DFT results

crystal & space group & case & method & remark & result \\
\hline
O$_2$ on hydroxyl-covered α-Al$_2$O$_3$ (0001) with μ1-OH and bridging OH densities of 5.1 and 5.1 nm⁻², respectively & - & undissociated, 0.73 molecules/nm² & r²SCAN+rVV10 & - & net QTAIM charge of the adsorbate -0.01 e; ΔE$_{vac}$ on adsorption -0.03 eV; unsigned net spin moment of the adsorbate by Hirshfeld population analysis 1.97 Bohr magnetons \\
uncovered (111) face of copper & - & band of the Mo-O stretch of O bonded to Mo (one mode per cell) at the reacting site after the step MoOCl4 → MoOCl3* + Cl*, cell area 0.9 nm² & r²SCAN+rVV10 & the product may have lower forms & mean length of the bonds involved in the stretch 1.666 Å; Cartesian interatomic force constant along the bond 49.1 eV/Å² \\
a-In–Ga–Zn–O with cation ratio In:Ga:Zn = 3:1:1 & - & Zn atom (bonded to 4 O at 1.89 to 2.03 Å), undefected host, quenched structure no. 6 & LAK on r²SCAN geometries & such values missed their lab check; a learned potential made the glass & ⁶⁷Zn quadrupole coupling C_Q (eQV_zz/h) 28.4 MHz \\
WAl$_5$ & P6$_3$22 & aluminum monovacancy complexed with oxygen at an interstitial site, vacancy on the 2b Al site, in a hole beside the vacant site & PBEsol + defect scattering theory & not checked against measurements; only the initial slope, as a whole at.% may add far less & Tr(Δρ$_0$)/(3c) (c → 0) 28.8 μΩ cm per at.% \\
InAl3P4 & P-43m & Ir on In's site, an ordered alloy & r²SCAN with HSE06 band edges & such peaks were too low in GaN & photoluminescence peak energy for radiative recombination of a conduction-band electron with the defect in charge state +1 1.12 eV \\
polar orthorhombic Hf$_{0.5}$Zr$_{0.5}$O$_2$ (Pca2₁) with N on 3.12% of anion sites, charge-compensated by vacancies on 1.56% of O sites & - & epitaxially strained to the (111) plane of the polar phase at -2% biaxial strain, in its own lowest-energy orientation, single Hf$_{16}$Zr$_{16}$O$_{61}$N$_2$ SQS & DFT-r2SCAN & not checked against measurements & energy referenced to the polar Pca21 film 0.0 meV per formula unit \\
bilayer GaS (parallel, AbbA BccB stacking) & - & under -2% biaxial strain, stacking listed bottom to top, anions in uppercase & rev-vdW-DF2 with spin-orbit coupling & not checked against measurements & valence-band maximum (VBM) energy referenced to the upper vacuum level, at a fraction 0.20 of the path from Γ to K -6.269 eV; VBM weight on layer 1 from the bottom 49 %; VBM weight on layer 2 from the bottom 51 %; CB edge position (M point) vs. top vacuum level -4.024 eV; fraction of the CBM probability density in layer 1 from the bottom 53 %; fraction of the CBM probability density in layer 2 from the bottom 47 % \\
amorphous Ga-Zn oxide (Ga:Zn = 2:1) & - & Ga atom (neighbours O at 1.79, 1.90, 1.90 and 1.94 Å; nearest metal Ga at 3.09 Å; 4.75 Å from the defect) at an O vacancy (charge +1; the missing O was bonded to 2 Ga and 1 Zn; nearest metals Ga at 1.7 Å, Ga at 1.7 Å, Zn at 2.1 Å, Zn at 3.6 Å and Zn at 3.8 Å) & DFT-r2SCAN & a learned potential made the glass; this form is never the stable one in HSE06 & s-projected atomic spin population (PAW sphere) 0.001 electrons; p-orbital spin population in the atom's PAW sphere 0.002 electrons; d spin density integrated over the atom's PAW sphere 0.000 electrons \\
beta-gallium sesquioxide & - & lithium atom occupying a gallium lattice site, 0 charge state, total spin 1, Ga site with 4 bonds to O averaging 1.84 Å, approximate point group C1 & DD-PBE0 on HSE06 geometries & - & net spin magnetization summed over all Ga sites -0.04 electrons; net spin magnetization summed over all Li sites -0.01 electrons; net spin magnetization summed over all O sites 2.04 electrons \\
organosilicate glass (SiCOH) with CH3/Si = 1 (Si$_{22}$C$_{22}$O$_{33}$H$_{66}$ model) & - & reaction Si-O + H2S → Si-SH + H-O of one molecule with one Si-O bond, site selected for a low-energy activated complex, Si–O distance 1.64 Å, first shell of 3 O and 1 C for the attacked Si and 2 Si for the leaving O, Si–O–Si = 127° & rev-vdW-DF2 on r²SCAN+rVV10 geometries & not checked against measurements; the glass is a bond-switching model & initial-state energy (molecule next to the bond) referenced to the free gas and the bare glass -0.44 eV \\
alpha-quartz SiO2 & P3221 & Ge on Si's site next to interstitial H, net spin 1 μB at charge 0 and 0 μB at charge -1 & DFT-HSE06 & it has rearranged away from the named sites; one charge is never the lowest (negative U); such values missed their lab check & Franck–Condon relaxation energy in charge state 0 after a vertical transition from charge state -1 1.59 eV; Huang–Rhys factor on the q = 0 potential energy surface, starting from the q = -1 structure 46; effective phonon energy at charge 0, 0/-1 configuration coordinate 29 meV; Franck–Condon relaxation energy in charge state -1 after a vertical transition from charge state 0 1.84 eV; Huang–Rhys factor on the q = -1 potential energy surface, starting from the q = 0 structure 51; effective phonon energy at charge -1, 0/-1 configuration coordinate 31 meV \\
Cd single atom on a free-standing 1H-WS$_2$ monolayer with a single O-for-S substitution in the top S layer & - & at the saddle point for penetration through the sheet & r²SCAN+rVV10 & - & height above the mid-plane of the sheet -0.05 Å; net atomic charge of Cd from Bader analysis 0.53 e; μ_Cd (Hirshfeld) 0.00 Bohr magnetons; total magnetic moment 0.0 Bohr magnetons; shortest Cd–O interatomic distance 2.10 Å; shortest Cd–S interatomic distance 2.44 Å \\
non-crystalline HfO$_2$ layer over a non-crystalline InGaZn$_4$O$_7$ underlayer & - & O vacancy with 2 N in place of 2 O beside it (charge +6; 1.3 Å into the amorphous InGaZn4O7 from the interface; nearest its centre are N at 1.5 Å, N at 1.9 Å and O at 1.9 Å) in a stack & PBEsol on HSE06 geometries & atoms' shifts narrowly missed their lab check; one small model of the interface; includes a wider rearrangement of the stack; an unsure alignment; atoms move off their sites; the defect has rebonded away from its first site & initial-state contribution to the defect-induced O 1s binding-energy shift of an atom 4.7 Å from the defect's center 0.26 eV \\
a-In–Ga–Zn–O with cation ratio In:Ga:Zn = 1:3:6 & - & Zn atom (bonded to 4 O; 3.27 Å from the defect) at an O vacancy holding one H (charge -1; as H on metal; the missing O was bonded to 1 Ga and 3 Zn; nearest metals Zn at 1.7 Å, Ga at 1.8 Å, Zn at 2.1 Å, Zn at 2.1 Å and Ga at 3.4 Å) & HSE06 on r²SCAN geometries & such values missed their lab check; a learned potential made the glass; it may ionize in a larger cell; metals trap two of the electrons, and in HSE06 such forms are almost never as stable as charge +1 & ⁶⁷Zn quadrupole coupling C_Q (eQV_zz/h) -18.9 MHz \\
first transition state in the aqueous cleavage of the Si-B bond of SiF3-BH3⁻ (a cluster model of boron-doped silicon) by OH⁻ & - & 3 further explicit waters, etchant at 1 mol/L, associative path; at this point: Si-O forms & B3LYP-D4/C-PCM & continuum solvation is poor at so high a charge & r(Si–B_leaving) 1.975 Å; imaginary frequency magnitude 100 cm⁻¹; length of the forming Si–O bond 2.714 Å; angle between the incoming and leaving groups at the reaction center 86 degrees \\
Ru substituting for Sc at the coincidence interface of Al3Sc(111) with Ru(0001) & - & one solute atom per 0.87 nm², with Ru strained 2.7% and 2.7% to fit a 3:13 surface-cell match at 16.1° rotation & RPBE & not checked against measurements; an idealized interface, with no sites tried inside the Ru & energy of the solute at its most stable segregation site minus that on a substitutional site in bulk Al$_3$Sc -1.13 eV \\
substitutional C on a Si site at the C54 TiSi$_2$(001)/bilayer graphene coincidence interface & - & solute coverage 1 atom/0.59 nm², coincidence of 1:4 surface cells, twist angle 0.1°, in-plane strain in graphene of -2.8% and -3.4%, axes ordered a < b < c & r²SCAN+rVV10 & not checked against measurements; an idealized interface, with no sites tried inside the graphene; the fracture surfaces are metastable & free-surface segregation energy from its most stable form, off the lattice sites beside an empty Si site, in bulk TiSi2 (negative if bound) (solute on the TiSi2 fracture surface) -2.81 eV \\
monoclinic ZrO2 & P21/c & F on O's site next to Ti on Zr's site, charge 0, spin 1/2, on the O site with 3 Zr at a mean 2.09 Å, about C1 symmetry, nucleus: Ti with 6 O at 2.03 to 2.27 Å and 1 F at 2.14 Å, part of the defect and with the most spin & DD-PBE0 on HSE06 geometries & not checked against measurements & e²qQ/h of ⁴⁷Ti 52.2 MHz \\
interstitial H in amorphous In-Sn-Zn oxide (In:Sn:Zn = 1:1:1) & - & 150-atom sample no. 2 & DFT-r2SCAN & a learned potential made the glass; not checked against measurements; the RPA puts such levels lower in energy & E$_{CBM}$ − ε(+1/-1) for the lowest-energy site at each q (hydride only at q = -1) -1.37 eV; thermodynamic (+1/-1) level measured downwards from the conduction band minimum, with the site optimized separately for each charge state -0.88 eV \\
uncovered (111) face of rhodium & - & Si atom (in Cl3Si; bonded to 3 Cl, and to 2 Rh of the surface) of the adsorbed product of the step SiCl4 → SiCl3* + Cl*, surface coverage 1.01 nm⁻² & r²SCAN ΔSCF on r²SCAN+rVV10 geometries & its lab check passed, but had no case like this; the product may have lower forms & Si 2p3/2 core-level binding energy relative to E$_F$ (calibrated against one experimental peak) 101.45 eV \\
the aqueous cleavage of the Ge-Si bond of Ge(OH)3-SiH3 (a cluster model of SiGe) by OH⁻ with N(CH3)4⁺ & - & 3 further explicit waters, etchant at 1 mol/L, its parts already together, associative path & B3LYP-D4/C-PCM & this method missed its lab check; ωB97M-V's barriers for Ge and SiGe are far above those from measured etch rates & ΔG at 25 °C from the lower to the upper of the two points defining the ωB97M-V barrier 101.4 kJ mol⁻¹ \\
amorphous In-Ga oxide (In:Ga = 1:2) & - & O atom (neighbours In at 2.11 Å (which has 5 O), Ga at 2.14 Å (5 O), In at 2.18 Å (6 O), In at 2.19 Å (5 O)), defect-free, quenched sample 5 & LAK ΔSCF on r²SCAN geometries & not checked against measurements; a learned potential made the glass & O 1s core-level shift (CLS) from the mean O binding energy in the pristine film 0.02 eV \\
gallium mononitride & - & lithium atom occupying a gallium lattice site complexed with a boron atom occupying a gallium lattice site, total magnetic moment 1 μB for q = +1 and 0 μB for q = 0, metastable configuration at q = 0 & DFT-HSE06 & the same atoms are lower as another defect & ε(+/0) − E$_v$ 1.52 eV; donor ionization energy (+/0) 1.70 eV \\
TaN & P-62m & Li migration by the interstitial mechanism & RPBE on r²SCAN geometries & not checked against measurements & E$_m$ along [001] 0.96 eV; 3D migration barrier 1.97 eV \\